First-principles data

* UBa$_{2}$Li$_{2}$O$_{6}$ [No. 166]: r²SCAN shifted to the HSE06 gap ordinary-ray index of refraction at a wavelength of 589 nm 1.92, refractive index at 589 nm for light polarized along c 2.00
* Ba2SnOF6 [Cc]: r²SCAN shifted to the HSE06 gap index of refraction for 589 nm light polarized perpendicular to the bc-plane 1.57, refractive index along the b axis at 589 nm 1.58, refractive index at 589 nm for light polarized along c 1.60
* C7H2ClF3O2 [P21/c]: r²SCAN+rVV10 shifted to the HSE06 gap refractive index at 589 nm for light polarized at 44° to a 1.46, refractive index at 589 nm at 28° to the c axis 1.91, refractive index along the b axis at 589 nm 2.01
* IrBrF$_{2}$ [No. 12]: r²SCAN+rVV10 shifted to the HSE06 gap refractive index at 589 nm at 30° to the c axis 1.86, refractive index at 589 nm for light polarized at 39° to a 2.15, refractive index along the b axis at 589 nm 2.32
* RuPS [No. 4]: r²SCAN shifted to the HSE06 gap refractive index n for 589 nm light polarised nearly normal to the b–c plane 4.24, refractive index at 589 nm at 5° to the c axis 4.44, refractive index along the b axis at 589 nm 4.72
* Rb$_{5}$P$_{4}$ [No. 12]: r²SCAN+rVV10 shifted to the HSE06 gap refractive index n for 589 nm light polarised nearly perpendicular to (010) 1.88, refractive index approximately perpendicular to (001) at a wavelength of 589 nm 1.99, refractive index at 589 nm for light polarized at 9° to a 2.52
* Rb$_{2}$Cr$_{2}$O$_{7}$ (rubidium bichromate) [No. 15]: r²SCAN shifted to the HSE06 gap refractive index at 589 nm for light polarized at 32° to a 1.89, refractive index along the b axis at 589 nm 1.94, refractive index at 589 nm at 30° to the c axis 1.98; vs observed: Rb2Cr2O7 (phase not stated): refractive index = 1.74 (at 589 nm, middle principal value)
* VInCl$_{2}$F [No. 123]: r²SCAN+U shifted to the HSE06 gap ordinary-ray index of refraction at a wavelength of 589 nm 2.15, refractive index at 589 nm for light polarized along c 2.16
* Ba3Si2As4 [C2/c]: r²SCAN+rVV10 shifted to the HSE06 gap refractive index n for 589 nm light polarised nearly normal to the b–c plane 3.53, refractive index along the b axis at 589 nm 3.78, refractive index at 589 nm at 3° to the c axis 4.34
* CoFr$_{2}$S$_{2}$ [No. 72]: r²SCAN+rVV10 shifted to the HSE06 gap refractive index at 589 nm for light polarized along a 2.06, refractive index along the b axis at 589 nm 2.06, refractive index at 589 nm for light polarized along c 2.25
* SbOCl [C2/m]: r²SCAN+rVV10 shifted to the HSE06 gap refractive index at 589 nm at 5° to the c axis 1.90, refractive index along the b axis at 589 nm 2.06, refractive index n for 589 nm light polarised nearly normal to the b–c plane 2.17
* Ga$_{3}$Sr$_{3}$N$_{5}$ [No. 2]: r²SCAN shifted to the HSE06 gap 589 nm refractive index along an indicatrix axis inclined at 12° to b 2.39, refractive index at 589 nm at 38° to the c axis 2.43, refractive index at 589 nm for light polarized at 7° to a 2.44
* SnLa$_{3}$Na$_{3}$S$_{8}$ [No. 166]: r²SCAN+rVV10 shifted to the HSE06 gap ordinary-ray index of refraction at a wavelength of 589 nm 2.52, refractive index at 589 nm for light polarized along c 2.30
* Pb$_{6}$Sb$_{2}$O$_{13}$ [No. 44]: r²SCAN shifted to the HSE06 gap refractive index at 589 nm for light polarized along a 2.38, refractive index along the b axis at 589 nm 2.40, refractive index at 589 nm for light polarized along c 2.38
* Ba$_{3}$K$_{2}$Br$_{8}$ [No. 65]: r²SCAN+rVV10 shifted to the HSE06 gap refractive index at 589 nm for light polarized along a 1.78, refractive index along the b axis at 589 nm 1.76, refractive index at 589 nm for light polarized along c 1.78
* C$_{6}$H$_{16}$Cl$_{2}$P$_{2}$Sn [No. 2]: r²SCAN+rVV10 shifted to the HSE06 gap 589 nm refractive index along an indicatrix axis inclined at 46° to b 1.88, refractive index at 589 nm for light polarized at 42° to a 1.90, refractive index at 589 nm at 47° to the c axis 1.94